crystal; space group; system; method; remark; result
ZrTe4; P4/mcc, no. 124; (100) face, slab: large; the study of adsorption in BEEF-vdW (on RPBE's structures); -; spread of the adsorption energy of S over BEEF-vdW's ensemble 0.12 eV
Th3P4-type La3Se4; -; -; r2SCAN+rVV10, Reuss's bound at 300 K; -; Reuss bulk modulus at 300 K by r2SCAN 66.4 GPa
Hf2Ni6Pt; C2/m, no. 12; (011) face, without spin polarization; r²SCAN; -; work function 4.29 eV
HfNi6Si4; P-6m2, no. 187; -; r²SCAN; -; volume 11.9 Å³/atom
Nb3Mo7; P4/mmm, no. 123; -; r²SCAN; 61% if the elements aren't told apart; share of the equilibrium shape on its main form of face 43 %
PuMnAl2; Cmcm; -; r²SCAN; -; "largest atomic moment 4.46 μB; magnetisation 0.48 T; size of the spin polarisation at Fermi level 25 %"
rhombohedral BiFeO3; R3c; -; a learned potential, on slabs that it relaxed and DFT didn't; -; "mean surface energy of the equilibrium shape, from slabs that a learned potential relaxed and DFT didn't 0.997 J/m²; share of the equilibrium shape on its main form of face, from slabs that a learned potential relaxed and DFT didn't 62 %; flatness of the equilibrium shape, from slabs that a learned potential relaxed and DFT didn't 1; elongation of the equilibrium shape, from slabs that a learned potential relaxed and DFT didn't 1.03; sphericity of the equilibrium shape, from slabs that a learned potential relaxed and DFT didn't 0.91"
TaW4; I4/m, no. 87; (310) face; r²SCAN; -; surface energy 3.40 J/m2
CrNbSe4S; P21/m, no. 11; -; r2SCAN+rVV10; the magnetic order is undecided; "largest atomic moment 2.77 μB; magnetisation 0.23 T; size of the spin polarisation at Fermi level 29 %; lead of parallel spins over the best other order 2 meV per magnetic atom"
Mn2NbS6; C2/m, no. 12; -; r2SCAN+rVV10; the magnetic order is undecided; "largest atomic moment 2.67 μB; magnetisation 0.00 T; size of the spin polarisation at Fermi level 0.00 %; lead of parallel spins over the best other order -1 meV per magnetic atom"
Tb3Ir3Ga8; Immm, no. 71; (001) face; r²SCAN; -; work function 3.95 eV
TaNi7P2; I4/mmm, no. 139; (116) face, without spin polarization; r²SCAN; -; work function 4.95 eV
B2CS; I-42d; -; r2SCAN+rVV10; -; formation energy -0.26 eV/atom
Ba(BF4)(PF6); P-62m, no. 189; -; r²SCAN; -; volume 14.8 Å³/atom
beta-NaFeO2-type LiInSe2; -; (010) face, atoms: as cut; DD-RSH-CAM, as a correction to r2SCAN; -; "ionisation energy by DD-RSH-CAM 6.27 eV; electron affinity by DD-RSH-CAM 2.97 eV"
BaPd5Sn3; Cmcm, no. 63; without spin polarization; r²SCAN; -; "density 8.73 g/cm³; cohesive energy 4.23 eV/atom; states at Fermi level 0.39 per eV per atom"